Computed values

| crystal | symmetry | method | result |
|---|---|---|---|
| beryllium zinc selenide (BeZn₂Se₃) | I4̄m2 | DFT-LDA | formation energy -0.70 eV/atom |
| zirconium titanium nitride (Zr₂TiN₃) | P3̄m1 | GGA-PBEsol | resistivity at 300 K 16.6 μΩ cm |